Task: estimate the HISS result for an O vacancy with added S near the interface of Al2O3 on GaN(0001) (0.8 Å into the amorphous Al2O3 from interface 1, the Ga face, (0001), of GaN against Al2O3) (remark: one site in one model; not checked against measurements).
Answer: binding energy of S relative to a free S atom (positive if bound), charge state +1 before and after binding 2.76 eV, binding energy of S relative to a free S atom (positive if bound), charge state 0 before and after binding 4.62 eV and energy gain on capture of a neutral S atom from vacuum (Fermi level at the GaN conduction-band minimum, positive if exothermic) 4.62 eV

Task: estimate the r2SCAN+rVV10 result for the band of the Hf-Cl stretch of Cl bonded to Hf (the lower in wavenumber of 2 such; one mode per cell) at the reacting site after the step S-H* + HfCl4 → S-HfCl3* + HCl on Ge(100)-(2×1) with 0.5 ML SH and 0.5 ML H (one of each on every dimer, SH all on one side of the row) (A_cell = 1.3 nm²) (remark: not checked against measurements; the product may have lower forms).
Answer: surface-normal component of the infrared intensity per cell 0.3 km/mol

Task: estimate the HSE06-D3(BJ)//r2SCAN+rVV10 result for the reaction O-Pd(acac)* + H2 → O-PdH* + Hacac (co-reactant's ligand exchange; following O-H* + Pd(acac)2 → O-Pd(acac)* + Hacac; the grafted Pd is bonded to one O and one OH of the surface) on α-cristobalite SiO2(101) surface with 4.9 single silanol groups/nm² (lateral cell size 1.63 nm²).
Answer: lowest unoccupied energy level of the product slab with respect to vacuum, without any gaseous by-product -2.47 eV

Task: estimate the HSE06 hybrid DFT result for Al on Si's site next to a vacancy of O in ZrSiO4 [I41/amd] (charge +2, spin 1/2, about C1 symmetry, nucleus: O with 1 Si at 1.62 Å and 2 Zr at 2.18 to 2.28 Å, 2.45 Å from the atom with the most spin).
Answer: oxygen-17 hyperfine interaction tensor eigenvalue closest to zero -1.59 MHz, ¹⁷O HFC principal value A_ii (second largest in magnitude) -2.34 MHz, principal component of A(¹⁷O) with the largest absolute value -9.24 MHz and core spin-polarisation contribution to A_iso(¹⁷O) 1.67 MHz

Q: What does ωB97X-D3(BJ) give for the ligand redistribution RuOF4(g) + Al(CH3)2Cl(g) → RuOClF3(g) + Al(CH3)2F(g)?
A: The entropy of the singlet transition state for step 1 of 2 relative to the separated reactants at 298 K and 1 bar is -171.8 J/(mol K) and the ΔE_ZPE (separated reactants → transition state of singlet step 1 of 2) is 3.2 kJ/mol.

Q: What does PBE0-D3(BJ)//ωB97X-D3(BJ) give for the ligand redistribution PtH2F4(g) + BH3(g) → PtH3F3(g) + BH2F(g) (remark: not checked against measurements; a species has a lower, rearranged form; strong spin-orbit coupling is left out)?
A: The ΔH_rxn at 298 K is 73.1 kJ/mol.

Q: What does r2SCAN meta-GGA give for the Va_Ta–O_i center in Al3Ta [I4/mmm, No. 139] (D0_22 structure) (remark: not checked against measurements)?
A: The defect formation energy relative to the lowest-energy O site at the Al-rich limit where a native defect becomes spontaneous is 0.00 eV, the defect formation energy relative to the lowest-energy O site at the Ta-rich limit where a native defect becomes spontaneous is 0.43 eV and the E_f − E_f,min for O sites at mid-range chemical potentials is 0.00 eV.

Q: What does r2SCAN meta-GGA give for Y on Ge's site next to a vacancy of O in α-quartz GeO2 [P3121] (in its lowest form at each charge) (remark: not checked against measurements)?
A: The lowest principal value of the force dipole tensor at defect charge q = +1, Fermi level at the top of the valence band (positive when it dilates the crystal) is -3.0 eV, the elastic dipole P_mid (intermediate eigenvalue, positive for outward expansion of the crystal), charge +1, E_F = VBM is -1.2 eV and the largest principal elastic dipole component, q = +1, Fermi level referenced to and set at the VBM (positive sign for lattice dilation) is 2.7 eV.

Task: estimate the HSE06 on r2SCAN geometries result for an In atom (with a share of the trapped electrons; neighbours O at 2.08, 2.10 and 2.23 Å; nearest metal Zn at 2.66 Å; 1.57 Å from the defect) at an O vacancy with one H 3.5 Å away (charge -1; as H on metal; the missing O was bonded to 1 In and 3 Zn; the metals nearest to the vacant site are In at 1.6 Å, In at 1.8 Å, Zn at 2.0 Å, Zn at 3.6 Å and In at 3.9 Å) in InGaZnO4 (amorphous, quench rate = 270 K/ps) (remark: such values missed their lab check, which had only other elements; a learned potential made the glass; metals trap two of the electrons, and in HSE06 such forms are almost never as stable as charge +1; includes a lasting rearrangement of the glass).
Answer: ¹¹⁵In quadrupolar coupling constant C_Q 346 MHz and EFG asymmetry parameter η 0.88

Task: estimate the HSE06 hybrid DFT result for the H interstitial at the SiO2/Si0.75Ge0.25(110) interface (Si0.75Ge0.25 strained to Si) (in Si0.75Ge0.25, 0.2 Å from interface 1, bonds to 1 Si in charge state +1, to 1 Si in charge state -1) (remark: one site in one model; one charge is only metastable; its rebonding leaves an atom further out short of a bond; this method missed its lab check; includes rebonding).
Answer: defect level above the Si0.75Ge0.25 VBM for a change of charge from 0 to +1 with atoms frozen in the initial-state geometry -0.19 eV, lattice relaxation energy following the vertical 0 → +1 transition 1.21 eV and 1D configuration coordinate offset ΔQ, charge states +1/0 7.1 amu^½ Å

Task: estimate the PBEsol on HSE06 geometries result for the Mg_Al–Ge_Al center in sapphire (Al2O3) (charge +1, spin 1/2, about C1 symmetry, nucleus: O with 4 Al at 1.87 to 2.03 Å, 2.56 Å from the atom with the most spin) (remark: HSE06, which gave the structure, may spread the hole too far; the sign means little, as η is near 1).
Answer: nuclear quadrupole coupling constant of ¹⁷O -0.97 MHz

Task: estimate the r2SCAN+rVV10 result for the reaction Si-C + HBr → Si-Br + H-C of one molecule with one Si-C bond in amorphous SiOC (9 at.% C, no H, modeled as Si42C10O64) (arithmetic mean across 3 typical bonds) (remark: this method missed its lab check on reaction energies; the glass is a bond-switching model).
Answer: E(product) − E(empty glass) − E(free molecule) 1.16 eV

Task: estimate the r2SCAN+rVV10 result for the etch step HBr(g) → Br (on 1 Zr) + H (on 1 O) (HBr splitting its H-Br bond, starting over Zr and O) on hydroxylated monoclinic ZrO2(001), with 7.5 bridging OH per nm² (1.07 nm² cell) (remark: not checked against measurements).
Answer: ΔE_rxn from isolated reactants to product -1.61 eV

Q: What does r2SCAN meta-GGA give for the Sc_Al–Ge_Al center in wurtzite AlN [P63mc, No. 186] (global-minimum configuration found for each charge state) (remark: not checked against measurements)?
A: The lowest principal value of the force dipole tensor at defect charge q = +1, Fermi level at the top of the valence band (positive when it dilates the crystal) is 7.5 eV, the elastic dipole P_mid (intermediate eigenvalue, positive for outward expansion of the crystal), charge +1, E_F = VBM is 8.8 eV and the largest principal elastic dipole component, q = +1, Fermi level referenced to and set at the VBM (positive sign for lattice dilation) is 13.5 eV.

Task: estimate the RPBE ΔSCF on r2SCAN+rVV10 geometries result for an O atom (bonded to C, and to Pd of the surface; accepting an H bond from O) of intact adsorbed hexafluoroacetylacetone (enol) on clean Pd(111) surface (coverage 0.95 × 10¹⁴ cm⁻²) (remark: not checked against measurements).
Answer: core-level O 1s binding-energy shift (relative to O bonded to C in gaseous Hhfac, after adding the adsorbate-free surface's work function) -3.36 eV

Q: What does RPBE//rev-vdW-DF2 give for the reaction AlCl3* → AlCl2* + Cl* on Al/Sc-terminated Al3Sc(111) precovered with 2.5 (MeCp) per nm² (lateral cell area: 2.03 nm²) (remark: the saddle has no imaginary mode on a rigid slab; the surface itself rearranges; the layer rearranges into a higher form than its reference, and a lower one may exist; may include a further rebuilding of the surface)?
A: The apparent activation energy relative to the gas-phase reactant is 0.23 eV.